Calculated properties

We ran r²SCAN on a Li-for-Zn substitution (next to 4 Ag, 2 Al and 6 Zn) in AlZn₅Ag₂ (No. 139) (site fraction 1/20) and found that its density of states within about 0.4 eV of the Fermi level is 0.263 states/eV per atom.
When Sn5Te6 (C2/m) is calculated with v2-sregTM, the density of states within about 0.4 eV of the Fermi level is 0.490 states/eV per atom.
We ran HSE06 on an Au-for-Ag substitution (6-fold site) in Ag₅Se₄ (No. 87) (site fraction 1/15) and found that its density of states within about 0.4 eV of the Fermi level is 0.340 states/eV per atom.
When Ag₄YMg₆ (No. 187) is calculated with LDA, the density of states within about 0.4 eV of the Fermi level is 0.409 states/eV per atom.
When LaCoBC (Cc) is calculated with HLE17 (remark: doubtful: the average over energy may be far from the value at the Fermi level itself, and can even change the other way), the density of states within about 0.4 eV of the Fermi level is 0.696 states/eV per atom.
When a neutral vacant Ba site in TaBa₂As₃ (No. 63) (calculated in a cell of 24 atoms) is calculated with r²SCAN+D3(BJ)-ATM, the density of states within about 0.4 eV of the Fermi level is 0.193 states/eV per atom.
When AgCuZn₂ (No. 74) is calculated with optPBE-vdW, the density of states within about 0.4 eV of the Fermi level is 0.274 states/eV per atom.
We ran rMS-RPBEl on Ni₃Pt₅Fe₂ (No. 123) and found that its density of states within about 0.4 eV of the Fermi level is 0.998 states/eV per atom, its spin polarisation near the Fermi level is -45.17 % and its largest spin moment on one atom is 3.121 μB.